First-principles data

At the rev-vdW-DF2 level, adsorbed AlCl on the (110) surface of molybdenum (in-plane cell area 1.12 nm²) shows a work function of the adsorbate-covered surface at 0.9 per nm² of 5.33 eV, a layer-averaged Bader charge of the adsorbates at a surface density of 0.9 nm⁻² of 0.31 e, a work function of the adsorbate-covered surface at 7.1 per nm² of 5.25 eV, a layer-averaged Bader charge of the adsorbates at a surface density of 7.1 nm⁻² of 0.30 e, a work function of the adsorbate-covered surface at 8.9 per nm² of 5.64 eV and a layer-averaged Bader charge of the adsorbates at a surface density of 8.9 nm⁻² of 0.36 e. At the PBEsol on rescaled r2SCAN geometries level, a freestanding 0.72-nm-thick (100)-oriented thin film of Cu (Fm-3m, #225) (4 atomic layers thick, top surface covered by an ordered chlorine overlayer at 7.8 atoms nm⁻²) (remark: this method missed its lab check on elements' work functions) shows a WF (avg. of top and bottom faces) of 4.91 eV.